Q: What does DFT-r2SCAN give for Y3Mg3CuSi2 (space group P-62m) (remark: metallic, and in good metals electrons carry most of the heat)?
A: The B/G is 1.34, the longitudinal wave velocity is 6.06 km s⁻¹, the shear wave velocity is 3.70 km s⁻¹, the average elastic wave velocity v_m is 4.09 km s⁻¹, the Debye characteristic temperature is 440 K and the κ_min is 0.98 W/(m K).

Q: What does DFT-r2SCAN give for monoclinic Tm5Ir2 (space group C2/c, #15) (remark: metallic, and in good metals electrons carry most of the heat)?
A: The B/G is 2.91, the longitudinal wave velocity is 3.13 km s⁻¹, the shear wave velocity is 1.52 km s⁻¹, the average elastic wave velocity v_m is 1.70 km s⁻¹, the Debye characteristic temperature is 174 K and the κ_min is 0.40 W/(m K).

Q: What does DFT-r2SCAN give for Y2Co2IrB6 (space group Cmmm) (remark: metallic, and in good metals electrons carry most of the heat)?
A: The B/G is 1.47, the longitudinal wave velocity is 7.32 km s⁻¹, the shear wave velocity is 4.37 km s⁻¹, the average elastic wave velocity v_m is 4.84 km s⁻¹, the Debye characteristic temperature is 652 K and the κ_min is 1.8 W/(m K).

Task: estimate the r2SCAN+rVV10 result for monoclinic ZrV2Te6 (space group C2/m, #12) (remark: metallic, and in good metals electrons carry most of the heat).
Answer: B/G 1.81, longitudinal wave velocity 2.90 km s⁻¹, shear wave velocity 1.64 km s⁻¹, average elastic wave velocity v_m 1.82 km s⁻¹, Debye characteristic temperature 180 K and κ_min 0.38 W/(m K)

Task: estimate the DFT-r2SCAN result for orthorhombic Hg2ZnO3 (space group Cmc2_1, #36).
Answer: B/G 12.4, longitudinal wave velocity 3.61 km s⁻¹, shear wave velocity 0.97 km s⁻¹, average elastic wave velocity v_m 1.11 km s⁻¹, Debye characteristic temperature 133 K and κ_min 0.50 W/(m K)

Task: estimate the DFT-r2SCAN result for orthorhombic potassium calcium fluoride (space group Pnma, #62).
Answer: B/G 2.19, longitudinal wave velocity 5.58 km s⁻¹, shear wave velocity 2.97 km s⁻¹, average elastic wave velocity v_m 3.32 km s⁻¹, Debye characteristic temperature 388 K and κ_min 0.99 W/(m K)

Task: estimate the DFT-r2SCAN result for triclinic ZrTi2O6 (space group P1, #1).
Answer: B/G 2.60, longitudinal wave velocity 7.46 km s⁻¹, shear wave velocity 3.76 km s⁻¹, average elastic wave velocity v_m 4.22 km s⁻¹, Debye characteristic temperature 566 K and κ_min 1.7 W/(m K)

Task: estimate the DFT-r2SCAN result for tetragonal ScCoIn5 (space group P4/mmm, #123) (remark: metallic, and in good metals electrons carry most of the heat).
Answer: B/G 2.12, longitudinal wave velocity 4.14 km s⁻¹, shear wave velocity 2.23 km s⁻¹, average elastic wave velocity v_m 2.49 km s⁻¹, Debye characteristic temperature 269 K and κ_min 0.63 W/(m K)

Q: What does DFT-r2SCAN give for Mg3W2Al18 (space group Fd-3m) (remark: metallic, and in good metals electrons carry most of the heat)?
A: The B/G is 1.49, the longitudinal wave velocity is 6.92 km s⁻¹, the shear wave velocity is 4.12 km s⁻¹, the average elastic wave velocity v_m is 4.56 km s⁻¹, the Debye characteristic temperature is 530 K and the κ_min is 1.3 W/(m K).

Task: estimate the DFT-r2SCAN result for trigonal K2Pb2Ge2O7 (space group P-3, #147).
Answer: B/G 1.83, longitudinal wave velocity 3.74 km s⁻¹, shear wave velocity 2.10 km s⁻¹, average elastic wave velocity v_m 2.34 km s⁻¹, Debye characteristic temperature 267 K and κ_min 0.65 W/(m K)

Q: What does DFT-r2SCAN give for monoclinic Ti6VAl5 (space group P2/m, #10) (remark: metallic, and in good metals electrons carry most of the heat)?
A: The B/G is 1.71, the longitudinal wave velocity is 7.10 km s⁻¹, the shear wave velocity is 4.07 km s⁻¹, the average elastic wave velocity v_m is 4.52 km s⁻¹, the Debye characteristic temperature is 532 K and the κ_min is 1.3 W/(m K).

Q: What does r2SCAN+U give for Sr3LaMn2O8 (space group Amm2) (remark: metallic, and in good metals electrons carry most of the heat)?
A: The B/G is 1.82, the longitudinal wave velocity is 6.53 km s⁻¹, the shear wave velocity is 3.68 km s⁻¹, the average elastic wave velocity v_m is 4.09 km s⁻¹, the Debye characteristic temperature is 515 K and the κ_min is 1.4 W/(m K).